{"formula": "amorphous SiO2 terminated with free OH groups at 1.4 per nm²", "case": "etch step (*O)3SiF + H2O(g) → (*O)2SiF(OH) + *OH (H2O breaking the Si-O back bond), Si site with initial bond lengths Si-F 1.58 Å and Si-O 1.63, 1.63, 1.65 Å, breaking the 1.65 Å bond, 1.45 nm² cell", "xc": "HSE06-D3(BJ)//r2SCAN+rVV10", "remark": "r2SCAN+rVV10 missed its lab check on barriers; a higher saddle may lie on the way; one patch of a glass that a learned potential made; one site of one small amorphous model; the barrier may be largely the molecule's release from another site; the surface is metastable, as it has a lower form", "forward barrier from the adsorbed state [eV]": 1.37, "TS energy relative to isolated reactants [eV]": 0.52, "backward barrier [eV]": 2.35}
{"formula": "H-Ge(110) surface with each top Ge atom singly terminated", "case": "etch step (*Ge)(*GeH)2GeBr + HF(g) → (*Ge)(*GeH)GeBrF + *GeH2 (HF breaking the Ge-Ge chain bond), cell area 1.36 nm²", "xc": "HSE06-D3(BJ)//r2SCAN+rVV10", "remark": "r2SCAN+rVV10 missed its lab check on barriers", "forward barrier from the adsorbed state [eV]": 2.66, "TS energy relative to isolated reactants [eV]": 2.40, "backward barrier [eV]": 1.21}
{"formula": "dimerized Si(100)-(2×1), θ(H) = 1 ML, one H on every dimer atom", "case": "reaction Si-H* + VCl4 → Si-VCl3* + HCl (ligand exchange on a hydrogen-ended surface), 1.18 nm² supercell", "xc": "RPBE//r2SCAN+rVV10", "remark": "not checked against measurements", "E_a (relative to the adsorbed state) [eV]": 1.59, "E_TS relative to separated reactants [eV]": 1.96, "reverse barrier from the adsorbed products [eV]": 0.34, "energetic span of the reaction path, desorption included (largest rise from any state to a later one) [eV]": 1.96}
{"formula": "β-Si3N4(0001) slab with 6.0 NH2 and 6.0 NH surface sites per nm²", "case": "reaction N-H* + Al2Me6 → N-Al2Me5* + CH4 (first ligand exchange), cell area 1.50 nm²", "xc": "r2SCAN+rVV10", "remark": "this method missed its lab check on barriers; a lower path may exist", "forward barrier from the adsorbed state [eV]": 1.38, "TS energy relative to isolated reactants [eV]": 0.26, "reverse barrier from the adsorbed products [eV]": 1.13}